Calculated properties

| Compound | Symmetry | System | Functional | Near-Fermi-level density of states (DOS, window half-width ≈ 0.4 eV) [states/eV per atom] | Spin polarisation of the electronic states near the Fermi level [%] | net spin magnetization integrated over the cell [μ_B] | Largest on-site spin moment [μ_B] |
|---|---|---|---|---|---|---|---|
| FePd2Ni5 | #55 | Mn_Fe, substituted fraction x = 1/4 | HISS | 0.213 | -20.87 | 35.35 | 4.272 |